First-principles data

crystal, system, functional, remark, result
aqueous-phase acidic hydrolysis of the silicon–nitrogen bond by H₃O⁺ in silicon nitride modeled as the SiF₃-NHSiH₃ cluster, "plus 2 explicit H2O, etchant conc. 1 M, proceeding associatively", ωB97M-V/SMD//B3LYP-D4, this method missed its lab check; the change with temperature is unreliable; ωB97M-V's Si-N barriers are far below those from measured etch rates, activation free energy at 80 °C (largest rise from the reactants or any earlier minimum) 62.2 kJ mol⁻¹; log10 of the Eyring rate constant per bond (s⁻¹) at 80 °C and 1 M etchant 3.7; activation free energy at 160 °C (largest rise from the reactants or any earlier minimum) 75.2 kJ mol⁻¹; log10 of the Eyring rate constant per bond (s⁻¹) at 160 °C and 1 M etchant 3.9
aqueous cleavage of the Si-O bond of SiH2(SiH3)-OH (a cluster model of silicon) by OH⁻, "plus 3 explicit H2O, etchant conc. 1 M, proceeding associatively", ωB97M-V/SMD//B3LYP-D4, this method missed its lab check; the change with temperature is unreliable, activation free energy at 80 °C (largest rise from the reactants or any earlier minimum) 52.1 kJ mol⁻¹; log10 of the Eyring rate constant per bond (s⁻¹) at 80 °C and 1 M etchant 5.2
OH⁻-induced splitting of Ge(OH)₃-OGe(OH)₃ (GeO₂ model cluster) at its Ge–O bond under aqueous conditions, "etchant at 1 mol/L, no additional explicit waters, associative path", ωB97M-V/SMD//B3LYP-D4, this method missed its lab check; the change with temperature is unreliable; with so few waters the barrier may be far off, activation free energy at 80 °C (largest rise from the reactants or any earlier minimum) 33.6 kJ mol⁻¹; log10 of the Eyring rate constant per bond (s⁻¹) at 80 °C and 1 M etchant 7.9
"GeH(SiH₃)(OH)–SiH₃ + H₃O⁺(aq) (Ge–Si acid hydrolysis, SiGe cluster model)", "microsolvated by 3 additional H2O, c(etchant) = 1 mol/L, direct path without an adduct", ωB97M-V/SMD//B3LYP-D4, "this method missed its lab check; the change with temperature is unreliable; a structure keeps a stray imaginary mode; probably too high, as the hydronium must stay beside the bond; ωB97M-V's barriers for Ge and SiGe are far above those from measured etch rates", activation free energy at 80 °C (largest rise from the reactants or any earlier minimum) 194.9 kJ mol⁻¹; log10 of the Eyring rate constant per bond (s⁻¹) at 80 °C and 1 M etchant -16.0; activation free energy at 160 °C (largest rise from the reactants or any earlier minimum) 209.8 kJ mol⁻¹; log10 of the Eyring rate constant per bond (s⁻¹) at 160 °C and 1 M etchant -12.3
the aqueous cleavage of the Si-O bond of Si(OSiH3)2(O⁻)-OSiH3 (a cluster model of SiO2 in an alkali) by water (helped by H3PO4), "3 further explicit waters, etchant at 1 mol/L, associative path", ωB97M-V/SMD//B3LYP-D4, this method missed its lab check; the change with temperature is unreliable, activation free energy at 80 °C (largest rise from the reactants or any earlier minimum) 56.9 kJ mol⁻¹; log10 of the Eyring rate constant per bond (s⁻¹) at 80 °C and 1 M etchant 4.5; activation free energy at 160 °C (largest rise from the reactants or any earlier minimum) 60.6 kJ mol⁻¹; log10 of the Eyring rate constant per bond (s⁻¹) at 160 °C and 1 M etchant 5.6
H₃O⁺-mediated Si–C bond hydrolysis in Si(OH)₃–CH₃ (low-k SiCOH cluster model) in aqueous solution, "1 further explicit water, etchant at 1 mol/L, dissociative path", ωB97M-V/SMD//B3LYP-D4, this method missed its lab check; the change with temperature is unreliable; with so few waters the barrier may be far off, activation free energy at 80 °C (largest rise from the reactants or any earlier minimum) 167.6 kJ mol⁻¹; log10 of the Eyring rate constant per bond (s⁻¹) at 80 °C and 1 M etchant -11.9; activation free energy at 160 °C (largest rise from the reactants or any earlier minimum) 179.6 kJ mol⁻¹; log10 of the Eyring rate constant per bond (s⁻¹) at 160 °C and 1 M etchant -8.7
Si–Ge bond oxidation in Si(GeH₃)(OH)₂-GeH₃ (SiGe cluster model) by aqueous H₂O₂, "no supplementary explicit waters, 1 mol·L⁻¹ etchant, one-step oxidation pathway", ωB97M-V/SMD//B3LYP-D4, this method missed its lab check; the change with temperature is unreliable; ωB97M-V's barriers for Ge and SiGe are far above those from measured etch rates, activation free energy at 80 °C (largest rise from the reactants or any earlier minimum) 140.8 kJ mol⁻¹; log10 of the Eyring rate constant per bond (s⁻¹) at 80 °C and 1 M etchant -8.0
H₂SO₅-mediated oxidation of the SiGe model compound SiH₂(GeH₃)–H at the Si–H bond in water, "concerted oxidation pathway, 3 extra explicit waters, 1 mol L⁻¹ pre-associated etchant", ωB97M-V/SMD//B3LYP-D4, "this method missed its lab check; the change with temperature is unreliable; B3LYP-D4 and ωB97M-V disagree, so the saddle may be misplaced; probably too high, as this functional overestimates saddles with a long O-O bond", activation free energy at 80 °C (largest rise from the reactants or any earlier minimum) 154.1 kJ mol⁻¹; decadic logarithm of the Eyring–Polanyi rate per bond in s⁻¹ at 80 °C with the pre-formed etchant complex at 1 mol dm⁻³ -9.9; activation free energy at 130 °C (largest rise from the reactants or any earlier minimum) 161.7 kJ mol⁻¹; decadic logarithm of the Eyring–Polanyi rate per bond in s⁻¹ at 130 °C with the pre-formed etchant complex at 1 mol dm⁻³ -8.0
HF₂⁻-induced splitting of Sn(OH)₃-OSn(OH)₃ (SnO₂ model cluster) at its Sn–O bond under aqueous conditions, "pathway with the entering group first bound to the metal, at 1 M etchant with 6 more explicit waters", ωB97M-V/SMD//B3LYP-D4, "this method missed its lab check; the change with temperature is unreliable; the metal has fewer neighbors than in many solids, so may react far more easily than its film; the metal may hold too few waters; ωB97M-V's barriers on metals are below measured ones; forms with a further bridge, which can be much lower, were left out", activation free energy at 80 °C (largest rise from the reactants or any earlier minimum) 61.1 kJ mol⁻¹; log10 of the Eyring rate constant per bond (s⁻¹) at 80 °C and 1 M etchant 3.8
Ge–Si bond cleavage in Ge(OH)₃-SiH₃ (SiGe cluster model) by HF₂⁻ and NH₄⁺ in aqueous solution, "3 extra explicit H2O, [preassociated etchant] = 1 M, associative mechanism", ωB97M-V/SMD//B3LYP-D4, this method missed its lab check; the change with temperature is unreliable; ωB97M-V's barriers for Ge and SiGe are far above those from measured etch rates, activation free energy at 80 °C (largest rise from the reactants or any earlier minimum) 173.5 kJ mol⁻¹; decadic logarithm of the Eyring–Polanyi rate per bond in s⁻¹ at 80 °C with the pre-formed etchant complex at 1 mol dm⁻³ -12.8
aqueous cleavage of the Ti-N bond of Ti(OOH)(OH)2-NHTi(OH)3 (a cluster model of titanium nitride in peroxide) by water, "hydrolysis in pure H₂O, 3 explicit waters in addition to the reactants", ωB97M-V/SMD//B3LYP-D4, "this method missed its lab check; the change with temperature is unreliable; the metal has fewer neighbors than in many solids, so may react far more easily than its film; the metal may hold too few waters; ωB97M-V's barriers on metals are below measured ones; forms with a further bridge, which can be much lower, were left out", activation free energy at 80 °C (largest rise from the reactants or any earlier minimum) 26.7 kJ mol⁻¹; log10 of the pseudo-first-order Eyring rate constant per bond in s⁻¹ at 80 °C in pure water 8.9
reaction of NH₂O⁻(aq) with the low-k SiOCH model cluster Si(OSiH₃)₂(OH)-CH₃ that cleaves the Si–C bond, "plus 3 explicit H2O, etchant conc. 1 M, proceeding associatively", ωB97M-V/SMD//B3LYP-D4, "this method missed its lab check; the change with temperature is unreliable; B3LYP-D4 and ωB97M-V disagree, so the saddle may be misplaced", activation free energy at 80 °C (largest rise from the reactants or any earlier minimum) 149.2 kJ mol⁻¹; log10 of the Eyring rate constant per bond (s⁻¹) at 80 °C and 1 M etchant -9.2
splitting of the Sn–N bond of SnF₃-NHSn(OH)₃ (a molecular model of the oxidised surface of tin nitride) on reaction with HF in water, "pathway with the entering group first bound to the metal, at 1 M etchant with 3 more explicit waters", ωB97M-V/SMD//B3LYP-D4, "this method missed its lab check; the change with temperature is unreliable; rough, as its top isn't a saddle; the metal has fewer neighbors than in many solids, so may react far more easily than its film; the metal may hold too few waters; ωB97M-V's barriers on metals are below measured ones; forms with a further bridge, which can be much lower, were left out", activation free energy at 80 °C (largest rise from the reactants or any earlier minimum) 95.2 kJ mol⁻¹; log10 of the Eyring rate constant per bond (s⁻¹) at 80 °C and 1 M etchant -1.2
the aqueous cleavage of the Si-As bond of SiF3-AsH2 (a cluster model of arsenic-doped silicon) by F⁻, "3 further explicit waters, etchant at 1 mol/L, associative path", ωB97M-V/SMD//B3LYP-D4, this method missed its lab check; the change with temperature is unreliable, activation free energy at 80 °C (largest rise from the reactants or any earlier minimum) 49.0 kJ mol⁻¹; log10 of the Eyring rate constant per bond (s⁻¹) at 80 °C and 1 M etchant 5.6
the aqueous oxidation of the Si-H bond of Si(SiH3)2F-H (a cluster model of silicon) by H2O2 with NH3, "3 further explicit waters, etchant at 1 mol/L, its parts already together, multistep oxidation", ωB97M-V/SMD//B3LYP-D4, "this method missed its lab check; the change with temperature is unreliable; probably too high, as this functional overestimates saddles with a long O-O bond", activation free energy at 80 °C (largest rise from the reactants or any earlier minimum) 77.9 kJ mol⁻¹; decadic logarithm of the Eyring–Polanyi rate per bond in s⁻¹ at 80 °C with the pre-formed etchant complex at 1 mol dm⁻³ 1.3
"H₂O₂-induced Ge-O bond rupture in Ge(OH)F₂-OSiH₃ in water, without breaking the O-O bond of H₂O₂, a cluster model of SiGe's oxide", "plus 3 explicit H2O, etchant conc. 1 M, proceeding associatively", ωB97M-V/SMD//B3LYP-D4, this method missed its lab check; the change with temperature is unreliable; another of the molecules may react from a side branch more easily, "free energy of activation ΔG_act (80 °C, max. rise from reactants or any prior minimum, even off-path) 43.9 kJ mol⁻¹; log10 of the Eyring rate constant per bond (s⁻¹) at 80 °C and 1 M etchant 6.4"